Calculated properties

We ran r2SCAN+rVV10 on Pt(MeCp)Me3 adsorbed on fluorinated bixbyite Y2O3(111), with 3.1 bridging F per nm² (coverage 0.52 per nm², intact) and found that its shortest bond from adsorbate C to surface Y is 3.10 Å, its largest change in Pt-C bond length on adsorption is 0.058 Å and its largest change in C-C bond length on adsorption is 0.010 Å.